Computed values

Within r2SCAN on HSE06 geometries, the (Zn(Ga) + Fe(Ga)) complex in GaN (charge -1, spin 5/2, about Cs symmetry, nucleus: Fe with 4 N at 1.92 to 1.98 Å, part of the defect and with the most spin) (remark: transition-metal guests' couplings missed their lab check; the orbital term is left out, and may be large) is found to have an A_iso(⁵⁷Fe) of -10.7 MHz and an anisotropic ⁵⁷Fe hyperfine coupling constant b (A∥ = a + 2b) of -0.13 MHz.

The point defect Fe(Y) in cubic Y2O3 (space group Ia-3) (charge -2, spin 3/2, on the Y site with 6 O at a mean 2.28 Å, about C1 symmetry, nucleus: Fe with 3 O at 1.96 to 2.14 Å, part of the defect and with the most spin) was studied in PBEsol on HSE06 geometries (remark: transition-metal guests' couplings missed their lab check; the orbital term is left out, and may be large), where its A_iso(⁵⁷Fe) equals -24.0 MHz and its anisotropic ⁵⁷Fe hyperfine coupling constant b (A∥ = a + 2b) equals 5.26 MHz.

The point defect Fe(Si) in zinc-blende SiC (3C polytype, charge +2, spin 1, about Td symmetry, nucleus: Fe with 4 C at 1.91 Å, part of the defect and with the most spin) was studied in DD-PBE0 on HSE06 geometries (remark: transition-metal guests' couplings missed their lab check; may be spin-contaminated; the orbital term is left out, and may be large), where its A_iso(⁵⁷Fe) equals -8.35 MHz and its anisotropic ⁵⁷Fe hyperfine coupling constant b (A∥ = a + 2b) equals 0.00 MHz.